## LaYGa<sub>2</sub>O<sub>6</sub> (P4/mmm)
PBE0@PBE results
calculated E<sub>gap</sub>: 5.51 eV

## Ge<sub>8</sub>S<sub>3</sub>Se<sub>2</sub>Te<sub>3</sub> (C2/m), at 3 GPa
r2SCAN results
remark: doubtful: the gap is so narrow that the bands may be crossed or inverted
calculated E<sub>gap</sub>: 0.05 eV

## Fe<sub>3</sub>Pd (P-6m2)
PBEsol results
remark: doubtful
calculated E<sub>gap</sub>: 0.00 eV

## FeNiSi<sub>2</sub> (P2<sub>1</sub>), -3% biaxial strain in the (001) plane
MS2 results
remark: doubtful: so small a gap may close between the k-points
calculated E<sub>gap</sub>: 0.03 eV